r2SCAN+rVV10 gives I substituting for Se (site 6 of 8) in HfZrTa2Se8 (Cm) (1 in 16) a lattice constant a of 25.95 Å, a lattice constant b of 3.640 Å, a lattice constant c of 6.336 Å, a mean distance from the doped site to its 3 nearest neighbours of 2.927 Å and a change in volume per atom of 3.001 %. r2SCAN predicts that the point defect Ge_{Al} (8-fold site) in tetragonal Al₃Ir₂Mn (P4/mmm, No. 123) (1 of 12 replaced) has a lattice constant a of 2.905 Å, a lattice constant c of 9.686 Å, a mean distance from the doped site to its 8 nearest neighbours of 2.577 Å and a change in volume per atom of 0.660 %. r2SCAN gives Cd4HgZn3Se8 (P3m1) a lattice constant a of 4.201 Å and a lattice constant c of 27.83 Å. r2SCAN gives tetragonal AgPt₉Ta₂ (P4/mmm, No. 123) a lattice constant a of 3.983 Å and a lattice constant c of 11.83 Å. r2SCAN predicts that orthorhombic Cu₄NiCo₃ (Amm2, No. 38) has a lattice constant a of 2.493 Å, a lattice constant b of 7.069 Å and a lattice constant c of 10.12 Å. PBEsol gives the point defect Te_{Se} (5-fold site) in triclinic In₆IrSe₂S (P1, No. 1) (1 of 6 replaced) a lattice constant a of 6.530 Å, a lattice constant b of 6.721 Å, a lattice constant c of 7.649 Å, a mean distance from the doped site to its 5 nearest neighbours of 3.056 Å and a change in volume per atom of 0.803 %. PBEsol gives the point defect Sn_{In} in tetragonal InRh₂Mn (P4/mmm, No. 123) (doped at 1 in 8, biaxially strained by -1% in the (001) plane) a lattice constant a of 3.059 Å, a lattice constant c of 6.268 Å, a mean distance from the doped site to its 14 nearest neighbours of 2.881 Å and a change in volume per atom of -0.040 %. r2SCAN predicts that hexagonal SnV₃Ta₂ (P6₃/mmc, No. 194) has a lattice constant a of 5.060 Å and a lattice constant c of 8.669 Å.